crystal & symmetry & case & functional & remark & result \\
\hline
a-InGaZnO4 & - & O atom (neighbours Ga at 1.87 Å (which has 4 O), Zn at 1.92 Å (3 O), Zn at 2.08 Å (4 O), Zn at 2.19 Å (5 O)), defect-free, quenched sample 8 & LAK ΔSCF on r2SCAN geometries & not checked against measurements; a learned potential made the glass & XPS chemical shift ΔEb of the O 1s level relative to its mean in the defect-free film 0.34 eV \\
bare Ru(0001) surface & - & O atom (bonded to Mo, and to Ru of the surface; one of 2 alike) of intact adsorbed MoO2Cl2, coverage 0.99 per nm² & r2SCAN ΔSCF on r2SCAN+rVV10 geometries & not checked against measurements; partly dissociated, with a bond stretched by over 18%; at best metastable, as a reacted form is lower & O 1s XPS chemical shift referenced to O bonded to Mo in the free MoO2Cl2 molecule after addition of the adsorbate-free surface's work function -3.55 eV; O 1s binding-energy shift excluding final-state relaxation, relative to O bound to Mo in gaseous MoO2Cl2 and aligned to the vacuum level by adding the adsorbate-free work function -0.53 eV; final-state term of ΔBE(O 1s) vs. O bonded to Mo in gas-phase MoO2Cl2, after adding the work function Φ of the adsorbate-free surface -3.02 eV \\
low quartz (SiO2) & - & substitutional N on the O site neighboring substitutional Sn on the Si site (NO–SnSi), charge -1, atom: O with 1 Si at 1.59 Å and 1 Sn at 1.96 Å, 2.0 Å from the defect & HSE06 ΔSCF on r2SCAN geometries & such values missed their lab check & EB(O 1s) − EB(O 1s, perfect crystal) -2.02 eV \\
nitrided SiO2 on Si0.75Ge0.25(110) strained to Si & - & O atom (bonded to 2 Si at 1.59 to 1.60 Å with an angle of 147°; 5.8 Å into the amorphous SiO2 from the interface) in a stack & r2SCAN ΔSCF on HSE06 geometries & atoms' shifts narrowly missed their lab check; one small model of the interface & O 1s core-level shift with respect to the mean binding energy in the a-SiO2 interior -0.08 eV \\
orthorhombic Hf0.5Zr0.5O2 film between (001)-oriented tungsten electrodes, with 6.0 extra oxygen atoms per square nanometer & - & O atom (bonded to 1 Al at 1.82 Å, 1 W at 2.13 Å and 1 Zr at 2.18 Å; bonded to the added Al; 2.0 Å into the orthorhombic Hf0.5Zr0.5O2 from the electrode's outer plane that the polarization points towards) at Al on Zr's site (3.1 Å into the orthorhombic Hf0.5Zr0.5O2 from the electrode's outer plane that the polarization points towards) in a stack & PBEsol ΔSCF on r2SCAN geometries & atoms' shifts narrowly missed their lab check; one small model of the interface; the stack has a lower, rebuilt form; the shift's zero is unsure by a few tenths of an eV & core-level O 1s binding-energy shift (relative to the mean line 3 to 5.5 Å from the metal in the orthorhombic Hf0.5Zr0.5O2 without the defect) -0.60 eV; initial-state part of the O 1s shift (relative to the mean line 3 to 5.5 Å from the metal in the orthorhombic Hf0.5Zr0.5O2 without the defect) -0.31 eV; final-state (screening) part of the O 1s shift (relative to the mean line 3 to 5.5 Å from the metal in the orthorhombic Hf0.5Zr0.5O2 without the defect) -0.29 eV \\
SiO2 on diamond(111) & - & O atom (bonded to 1 C at 1.41 Å and 1 Si at 1.61 Å with an angle of 115°; 0.7 Å into the amorphous SiO2 from the interface) in a stack & PBEsol ΔSCF on HSE06 geometries & atoms' shifts narrowly missed their lab check; one small model of the interface & O 1s core-level shift with respect to the mean binding energy in the a-SiO2 interior -1.35 eV; initial-state O 1s core-level shift with respect to the average line position inside the a-SiO2 -0.85 eV; O 1s binding-energy shift due to final-state effects (reference: average line inside the amorphous SiO2 film) -0.50 eV \\
SiO2-on-silicon system with (001) substrate orientation & - & O atom (bonded to 2 Si at 1.63 to 1.67 Å with an angle of 135°; 2.4 Å from the defect's centre; 0.4 Å into the Si from the interface) at an O vacancy (charge 0; 1.4 Å into the amorphous SiO2 from the interface) in a stack & PBEsol ΔSCF on HSE06 geometries & atoms' shifts narrowly missed their lab check; one small model of the interface & XPS binding-energy shift of O 1s from the same atom's defect-free value 0.06 eV; initial-state contribution to the O 1s core-level shift relative to the same atom without the defect 0.19 eV; final-state component of the O 1s CLS vs. the same atom in the defect-free cell -0.13 eV \\
a-Ga2O3 & - & O atom (neighbours Ga at 1.95 Å (which has 4 O), Ga at 1.95 Å (3 O), Ga at 1.96 Å (5 O); 2.04 Å from the defect) at an O vacancy holding one H (charge -1; as H on metal; the missing O was bonded to 3 Ga; nearest metals Ga at 1.7 Å, Ga at 1.8 Å, Ga at 2.5 Å, Ga at 3.0 Å and Ga at 3.7 Å) & LAK ΔSCF on r2SCAN geometries & not checked against measurements; a learned potential made the glass; metals trap two of the electrons, and in HSE06 such forms are almost never as stable as charge +1; without the cell's charged background, about 0.2 eV higher per unit of positive charge & XPS chemical shift ΔEb of the O 1s level relative to its mean in the defect-free film -0.39 eV \\
m-HfO2(010) with TiN(001) top and bottom electrodes and 3.7 additional O atoms per nm² & - & O atom (bonded to 1 Ti at 1.81 Å and 1 Hf at 1.97 Å with an angle of 122°; 2.5 Å from the defect's centre; 1.9 Å into the monoclinic HfO2(010) from the electrode's outer plane) at interstitial F (2.6 Å into the monoclinic HfO2(010) from the electrode's outer plane) in a stack & r2SCAN ΔSCF & atoms' shifts narrowly missed their lab check; one small model of the interface; includes a wider rearrangement of the stack & XPS binding-energy shift of O 1s from the same atom's defect-free value -0.57 eV \\
monoclinic HfO2 & P21/c & Rh on Hf's site, charge -3, atom: O with 2 Hf at 2.01 to 2.10 Å and 1 Rh at 2.10 Å, 2.1 Å from the defect & PBEsol ΔSCF on r2SCAN geometries & such values missed their lab check & O 1s binding energy shift with respect to the corresponding site in the pristine bulk -0.81 eV; O 1s core-level binding energy shift relative to the average over O sites in the perfect crystal -1.04 eV \\
amorphous In-Ga-Zn-O (In:Ga:Zn = 2:1:2) & - & O atom (neighbours Zn at 1.95 Å (which has 3 O), Zn at 1.99 Å (4 O), In at 2.07 Å (4 O); 2.84 Å from the defect) at an O vacancy holding one H (charge +1; as H on metal; the missing O was bonded to 1 In, 1 Ga and 2 Zn; nearest metals Zn at 2.0 Å, Zn at 2.0 Å, Ga at 2.2 Å, In at 2.9 Å and Zn at 3.1 Å) & r2SCAN ΔSCF & not checked against measurements; a learned potential made the glass; includes a lasting rearrangement of the glass; without the cell's charged background, about 0.2 eV higher per unit of positive charge & XPS chemical shift ΔEb of the O 1s level relative to its mean in the defect-free film 0.32 eV \\
Si(100)-(2×1), with one OH and one H on each dimer, and every OH on the same side of the row & - & O atom (in C4H8O; bonded to C, and to Si of the surface) of reacted butanal (inserted into a surface Si-Si bond), coverage 0.85 per nm² & PBEsol ΔSCF on r2SCAN+rVV10 geometries & not checked against measurements; other products may be lower & core-level O 1s binding-energy shift (relative to O bonded to C in gaseous butanal) -2.15 eV \\